Calculated properties

formula	system	functional	remark	net Ni gain per ALD cycle at a substrate temperature of 100 °C [atoms/nm²]	net Ni gain per ALD cycle at a substrate temperature of 300 °C [atoms/nm²]
thermal atomic layer deposition of Ni on Ni(111) from NiCl2 and (CH3)2NNH2, with NiCl2 dosed first	doses: 10 Pa for 2 s then 100 Pa for 10 s, with 5 s purges	a mean-field microkinetic model on optB88-vdW//rev-vdW-DF2 (worse than guessing on published processes)	this model missed its lab check; growth may be false or begin too cold, as the functionals may put it too far downhill; no growth of Ni	0.00	0.078